{"formula": "BaPdRuGe2", "sg": "I-4m2, No. 119", "xc": "DFT-PBEsol", "mean atomic volume [Å^3/atom]": 21}
{"formula": "ordered ReAl0.5Ga0.5Si", "sg": "P4mm, No. 99", "case": "(1+1) SL", "xc": "SCAN", "calculated band gap [eV]": 0.6}